We ran SG4 on monoclinic In3AgLa2 (Cm, No. 8) and found that its density of states N(E) averaged over approximately EF ± 0.2 eV is 0.738 states/eV per atom.